First-principles data

According to r²SCAN, an O atom (bonded to 1 In, 1 Ga and 2 Zn; 3.12 Å from the defect) at interstitial H (charge -1; as H on metal; nearest metals Zn at 1.6 Å, Zn at 1.8 Å, In at 2.7 Å, In at 2.7 Å and Zn at 3.2 Å) in am-InGaZnO4 (remark: not checked against measurements; a learned potential made the glass; usually not the lowest form at this charge; includes a lasting rearrangement of the glass; without the cell's charged background, about 0.2 eV higher per unit of positive charge; with the core hole its sign may differ) has an initial-state O 1s core-level shift (CLS) from the mean O binding energy in the defect-free film of -0.01 eV and a defect-induced initial-state shift in the O 1s binding energy of the same atom of -0.04 eV.